iron tungsten oxide Fe2WO6 (space group Pbcn) by r²SCAN+rVV10 -> largest atomic moment 3.80 μB, magnetisation 0.00 T, lead of parallel spins over the best other order -164 meV per magnetic atom
Y4NiAs (space group P21/m) by DFT-r2SCAN -> largest atomic moment 0.24 μB, magnetisation 0.11 T, size of the spin polarisation at Fermi level 9 %, lead of parallel spins over the best other order 0.0 meV per magnetic atom
intermetallic Lu6MnBi2 (space group P-62m) by DFT-r2SCAN -> largest atomic moment 3.40 μB, magnetisation 0.03 T, size of the spin polarisation at Fermi level 40 %, lead of parallel spins over the best other order 13 meV per magnetic atom
plutonium vanadium oxide PuVO3 (space group Pnma) by r²SCAN+U (remark: the magnetic order is undecided) -> largest atomic moment 4.35 μB, magnetisation 0.00 T, lead of parallel spins over the best other order -7 meV per magnetic atom
nickel zirconium sulfide NiZr4S8 (space group P3m1) by DFT-r2SCAN (remark: the magnetic order is undecided) -> largest atomic moment 0.87 μB, magnetisation 0.00 T, size of the spin polarisation at Fermi level 0.0 %
wurtzite CoO (space group P63mc) by DFT-HSE06 -> largest atomic moment 2.48 μB, magnetisation 0.00 T, lead of parallel spins over the best other order -55 meV per magnetic atom; vs lab value: CoO (NaCl type): ordered moment = 3.8 μB (for Co, low temperature, type 2 structure, moment 11.5 deg from [001], neutron diffraction)
potassium cobalt fluoride K2CoF6 (space group Fm-3m) by DFT-HSE06 -> largest atomic moment 0.92 μB, magnetisation 0.00 T, lead of parallel spins over the best other order 0.0 meV per magnetic atom
lithium manganese selenide Li2MnSe2 (space group Pmma) by r²SCAN+rVV10 -> largest atomic moment 4.12 μB, magnetisation 0.00 T, lead of parallel spins over the best other order -304 meV per magnetic atom
intermetallic CoNiAl2 (space group P4/mmm) by DFT-r2SCAN -> largest atomic moment 1.06 μB, magnetisation 0.30 T, size of the spin polarisation at Fermi level 42 %, lead of parallel spins over the best other order 21 meV per magnetic atom
ordered K0.5Na0.5NiF3 (space group R32) by r²SCAN+rVV10 -> largest atomic moment 1.68 μB, magnetisation 0.00 T, lead of parallel spins over the best other order -98 meV per magnetic atom
D03 V3Ga by DFT-r2SCAN -> largest atomic moment 1.84 μB, magnetisation 0.00 T, lead of parallel spins over the best other order -233 meV per magnetic atom
lanthanum manganese ruthenium oxide La2MnRuO6 (space group P21/c) by r²SCAN+U -> largest atomic moment 4.04 μB, magnetisation 0.27 T, lead of parallel spins over the best other order -83 meV per magnetic atom
calcium yttrium bromide CaY2Br6 (space group C2/m) by rev-vdW-DF2 -> largest atomic moment 0.36 μB, magnetisation 0.00 T, lead of parallel spins over the best other order -26 meV per magnetic atom
potassium manganese oxide KMn3O6 (space group Cmcm) by r²SCAN+U -> largest atomic moment 3.37 μB, magnetisation 0.00 T, lead of parallel spins over the best other order -9 meV per magnetic atom
nickel manganese sulfide NiMnS2 (space group Pna21) by r²SCAN+rVV10 -> largest atomic moment 4.00 μB, magnetisation 0.47 T, lead of parallel spins over the best other order 40 meV per magnetic atom
barium iron oxide BaFe2O4 (space group P6322) by DFT-HSE06 -> largest atomic moment 3.67 μB, magnetisation 0.00 T, lead of parallel spins over the best other order -344 meV per magnetic atom; vs lab value: BaFe2O4 (Cmc21): ordered moment = 4.58 μB (for Fe)